Simulation summary

formula & space group & case & theory & remark & result \\
\hline
Si$_3$N$_4$ on polar-face Al$_{0.25}$Ga$_{0.75}$N & - & N atom (bonded to 2 Al at 1.88 to 1.90 Å and 2 Ga at 1.97 Å; 1.3 Å into the Al0.25Ga0.75N from the interface at the metal face (0001) of Al0.25Ga0.75N) in a stack & PBEsol ΔSCF on HSE06 geometries & atoms' shifts narrowly missed their lab check; one small model of the interface & N 1s binding energy shift relative to the average inside the Al$_{0.25}$Ga$_{0.75}$N layer -0.17 eV; ΔE$_B$(N 1s, initial state) relative to the Al$_{0.25}$Ga$_{0.75}$N interior mean -0.30 eV; N 1s final-state shift vs. the mean BE inside the Al$_{0.25}$Ga$_{0.75}$N layer 0.13 eV \\
am-Al$_2$O$_3$ with a surface F concentration of 7.2 at./nm² & - & N atom (bonded to 2 H and N, and to Al of the surface) of intact adsorbed N2H4, coverage 0.90 per nm² & r2SCAN ΔSCF on r2SCAN+rVV10 geometries & not checked against measurements; one small patch, and a learned potential made the glass; the surface is metastable, as it has a lower form & N 1s core-level shift with respect to N bound to 2 H and another N in gaseous N$_2$H$_4$ 2.37 eV; initial-state contribution to the N 1s core-level shift relative to N bonded to 2 H and N in gas-phase N$_2$H$_4$ 3.52 eV; relaxation contribution to the N 1s chemical shift, referenced to nitrogen bonded to 2 H and one N in the free N$_2$H$_4$ molecule -1.15 eV \\
TiN(111) with a complete O monolayer at the would-be N positions and 1/3 ML of H bound to O & - & N atom (in H5N2, which has no bond to the surface; bonded to 2 H and N; donating an H bond to O) of reacted N2H4 (turned into H5N2 (with H from the slab, with no bond to the surface)), coverage 1.08 per nm² & RPBE ΔSCF on r2SCAN+rVV10 geometries & not checked against measurements; an idealized termination; other products may be lower; the hole is probably overscreened in this small cell; a charge-transfer final state, so the main line may lie higher & N 1s CLS (reference: N bonded to 2 H and N in N$_2$H$_4$ gas, adsorbate-free surface WF added) -1.27 eV \\
surface of dried amorphous SiO$_2$, with exposed Si atoms under strain and 1.4 free OH per square nanometre & - & N atom (bonded to 2 C and Hf, and to Si of the surface; one of 2 alike) of intact adsorbed HfCp(NMe2)3, coverage 0.69 per nm² & HSE06 ΔSCF on r2SCAN+rVV10 geometries & not checked against measurements; one small patch, and a learned potential made the glass; the surface is metastable, as it has a lower form; partly dissociated, with a bond stretched by over 18% & N 1s binding energy shift vs. N bound to 2 C and Hf in HfCp(NMe2)3 vapor 2.04 eV \\
Mo(110) with half a monolayer of O adsorbed at three-fold hollows in a (2×1) pattern & - & N atom (in H3N2; bonded to 2 H and N, and to Mo of the surface) of the adsorbed product of the step N2H4 → NHNH2* + H* (N2H4 dissociates at a bond to H), coverage 0.89 per nm² & RPBE ΔSCF on r2SCAN+rVV10 geometries & not checked against measurements; the product may have lower forms & N 1s CLS (reference: N bonded to 2 H and N in N$_2$H$_4$ gas, adsorbate-free surface WF added) -0.41 eV \\
0.25 ML O(hcp)/Ru(0001)-(2×2) & - & N atom (in C6H18N3Sn; bonded to 2 C and Sn; N-C 1.45 Å, N-Sn 2.06 Å) of reacted Sn(NMe2)4 (split into C6H18N3Sn (on Ru) and C2H6N (on Ru)), coverage 0.99 per nm² & PBEsol ΔSCF on r2SCAN+rVV10 geometries & not checked against measurements; other products may be lower & N 1s binding energy shift with respect to N bound to 2 C and one Sn in gas-phase TDMASn after adding the work function of the adsorbate-free surface -0.45 eV \\
baddeleyite-type HfO$_2$ & - & N$_{i}$-N$_{i}$ complex, charge +2, on the O site with 3 Hf at 2.04 to 2.14 Å, atom: N with 1 N at 1.22 Å, 1 O at 1.36 Å and 3 Hf at 2.30 to 2.95 Å, part of the defect & HSE06 ΔSCF on r2SCAN geometries & such values missed their lab check & N 1s core-level binding energy shift relative to substitutional N on the O site in charge state -1 7.95 eV \\
Si$_3$N$_4$ on polar-face GaN & - & N atom (bonded to 3 Si at 1.66 to 1.78 Å; 2.6 Å from the defect's centre; 4.5 Å into the amorphous Si3N4 from the interface at the Ga face (0001) of GaN) at an N vacancy (charge +1; 5.5 Å into the amorphous Si3N4 from the interface at the Ga face (0001) of GaN) in a stack & PBEsol ΔSCF on HSE06 geometries & atoms' shifts narrowly missed their lab check; one small model of the interface; includes this model's interface dipole & N 1s core-level shift relative to the mean binding energy inside defect-free GaN 0.02 eV; nitrogen 1s chemical shift excluding final-state screening, referred to the average photoemission line inside the GaN without the defect -0.70 eV; final-state shift ΔE$_{fin}$(N 1s) relative to the defect-free GaN interior mean 0.72 eV \\
wurtzite AlN & - & As$_{Al}$ defect, charge 0, atom: N with 3 Al at 1.90 to 1.93 Å and 1 As at 1.94 Å, 1.9 Å from the defect & r2SCAN ΔSCF & such values missed their lab check & change in nitrogen 1s binding energy from its perfect-crystal value 0.52 eV; initial-state contribution to the N 1s core-level shift relative to the perfect crystal 0.99 eV; final-state term of the N 1s CLS (referenced to the defect-free bulk) -0.47 eV \\
c-Si & - & N$_{i}$-H$_{i}$ complex, charge 0, atom: N with 1 H at 1.02 Å and 2 Si at 1.70 to 1.71 Å, part of the defect & HSE06 ΔSCF on r2SCAN geometries & such values missed their lab check; one k-point can split like atoms by about 0.3 eV; r2SCAN's shift here is over 25% off that measured for like bonds & N 1s core-level binding energy shift relative to substitutional N on the Si site in charge state -1 -0.03 eV \\
diamond-cubic Ge & Fd-3m & N on Ge's site next to N on Ge's site, at the measured lattice, charge 0, atom: N with 3 Ge at 1.94 Å, part of the defect & HSE06 ΔSCF on r2SCAN geometries & such values missed their lab check; one k-point can split like atoms by about 0.3 eV & N 1s core-level binding energy shift relative to substitutional N on the Ge site in charge state -1 0.46 eV \\
clean (110)-oriented RuAl surface & - & N atom (bonded to 2 H and C, and to Ru of the surface) of intact adsorbed MeNH2, coverage 1.00 per nm² & PBEsol ΔSCF on r2SCAN+rVV10 geometries & not checked against measurements & core-level N 1s binding-energy shift (relative to N bonded to 2 H and C in gaseous MeNH2, after adding the adsorbate-free surface's work function) -0.24 eV \\
hexagonal BN & - & H$_{i}$-H$_{i}$ complex, at the measured lattice, charge 0, atom: N with 3 B at 1.45 Å, 2.4 Å from the defect & HSE06 ΔSCF on r2SCAN geometries & such values missed their lab check & change in nitrogen 1s binding energy from its perfect-crystal value -0.04 eV \\
bare Ir(111) & - & N atom (bonded to 2 C and Ta; N-C 1.45 to 1.47 Å, N-Ta 2.06 Å) of intact adsorbed Ta(NMe2)5, coverage 0.98 per nm² & RPBE ΔSCF on r2SCAN+rVV10 geometries & not checked against measurements; partly dissociated, with a bond stretched by over 18% & core-level N 1s binding-energy shift (relative to N bonded to 2 C and Ta in gaseous Ta(NMe2)5, 1.44, 1.45 and 2.03 Å from its heavy neighbours, after adding the adsorbate-free surface's work function) 0.42 eV \\
W(110) (clean surface) & - & N atom (in C2H6N; bonded to 2 C, and to 2 W of the surface) of reacted Ta(NMe2)5 (split into C8H24N4Ta (on W) and C2H6N (on W)), coverage 0.88 per nm² & PBEsol ΔSCF on r2SCAN+rVV10 geometries & not checked against measurements; other products may be lower & N 1s binding energy plus the adsorbate-free surface's work function, minus the mean 1s binding energy of the inequivalent N atoms bonded to 2 C and Ta in gas-phase Ta(NMe2)5 1.01 eV \\
β-Si$_3$N$_4$ (0001) facet functionalized with NH$_2$ at 6.0/nm² and NH at 6.0/nm² & - & N atom (in C6H18HfN3; bonded to 2 H and Hf; accepting an H bond from N) of the adsorbed product of the step N-Hf(NEtMe)3* + NH3 → N-Hf(NH2)(NEtMe)2* + HNEtMe (earlier: Hf(NEtMe)4 binds at N-H and loses NEtMe as HNEtMe), coverage 0.67 per nm² & PBEsol ΔSCF on r2SCAN+rVV10 geometries & not checked against measurements; the product may have lower forms & nitrogen 1s core-electron binding energy shift (ΔCEBE) from N bonded to 3 H in gaseous NH$_3$ -4.22 eV \\
structural model 2 of the SiO$_2$ film on Si$_3$N$_4$ & - & N atom (bonded to 2 Si at 1.62 to 1.63 Å with an angle of 127°; 0.0 Å from the defect's centre; 5.1 Å into the amorphous Si3N4 from the interface) at an N dangling bond (backed by two Si) (charge -1; 5.1 Å into the amorphous Si3N4 from the interface) in a stack & PBEsol ΔSCF on HSE06 geometries & atoms' shifts narrowly missed their lab check; one small model of the interface & N 1s binding energy shift relative to the average inside the defect-free amorphous Si$_3$N$_4$ -2.66 eV; initial-state N 1s CLS vs. the mean line of the defect-free a-Si$_3$N$_4$ interior -2.55 eV; N 1s final-state shift, referenced to the mean peak position in the interior of the pristine amorphous Si$_3$N$_4$ -0.11 eV \\
InGaZnO$_4$ & P2/m & W$_{In}$-N$_{O}$ complex, Ga and Zn ordered in rows, charge +2, on the In site with 6 O at 2.17 to 2.23 Å and the O site with 1 Ga at 1.94 Å and 3 In at 2.21 to 2.23 Å, atom: N with 1 W at 1.80 Å, 1 Ga at 2.05 Å and 2 In at 2.41 to 2.42 Å, part of the defect & HSE06 ΔSCF on r2SCAN geometries & such values missed their lab check & N 1s core-level binding energy shift relative to substitutional N on the O site in charge state -1 2.39 eV \\
cubic In$_2$O$_3$ & - & N$_{O}$-F$_{O}$ complex, charge 0, atom: N with 4 In at 2.12 to 2.17 Å, part of the defect & PBEsol ΔSCF on r2SCAN geometries & such values missed their lab check & N 1s core-level binding energy shift relative to substitutional N on the O site in charge state -1 0.63 eV \\
TiO$_2$(001) (anatase, hydroxylated, terminal OH at 4.7 nm⁻²) & - & N atom (in C5H16NSi, which has no bond to the surface; bonded to H, 2 C and Si; donating an H bond to O) of reacted SiMe3(NMe2) (turned into C5H16NSi (with H from the slab, with no bond to the surface)), coverage 0.78 per nm² & PBEsol ΔSCF on r2SCAN+rVV10 geometries & not checked against measurements; the real surface's full reconstruction is left out; other products may be lower & N 1s core-electron binding energy (CEBE) relative to that of N with 2 C and one Si as bonded neighbours in the free Me3SiNMe2 molecule 2.75 eV \\
clean CoSi$_2$(111) surface with Si–Co–Si trilayer termination & - & N atom (bonded to 3 Si of the surface) of adsorbed atomic N, coverage 0.91 per nm² & RPBE ΔSCF on r2SCAN+rVV10 geometries & not checked against measurements; a bond of the surface opens & N 1s binding energy shift relative to N bonded to 3 H in gas-phase NH$_3$, with the work function of the adsorbate-free surface added -3.87 eV \\
Rh(111) (clean surface) & - & N atom (bonded to 2 N, and to Rh of the surface) of intact adsorbed benzotriazole, coverage 1.01 per nm² & RPBE ΔSCF on r2SCAN+rVV10 geometries & not checked against measurements & core-level N 1s binding-energy shift (relative to N bonded to 2 N in gaseous benzotriazole, after adding the adsorbate-free surface's work function) -1.85 eV \\
hexagonal GaN & - & N$_{i}$-Ge$_{Ga}$ complex, charge 0, atom: N with 1 Ge at 1.90 Å and 3 Ga at 1.98 to 1.99 Å, 1.9 Å from the defect & r2SCAN ΔSCF & such values missed their lab check & change in nitrogen 1s binding energy from its perfect-crystal value 0.48 eV; initial-state contribution to the N 1s core-level shift relative to the perfect crystal 0.56 eV; final-state term of the N 1s CLS (referenced to the defect-free bulk) -0.08 eV \\
Al2O3 on Al0.25Ga0.75N(0001) & - & N atom (bonded to 3 Ga at 1.97 to 2.02 Å and 1 Al at 2.04 Å; 2.6 Å from the defect's centre; 0.7 Å into the Al0.25Ga0.75N from the interface at the N face (000-1) of Al0.25Ga0.75N) at an O vacancy (charge +2; 1.1 Å into the amorphous Al2O3 from the interface at the N face (000-1) of Al0.25Ga0.75N) in a stack & PBEsol ΔSCF on HSE06 geometries & atoms' shifts narrowly missed their lab check; one small model of the interface; the glass has partly ordered; includes a wider rearrangement of the stack; not converged with the cell's size & change in the same atom's N 1s binding energy on introducing the defect 0.76 eV; initial-state component of the N 1s CLS vs. the same atom in the defect-free cell 0.89 eV \\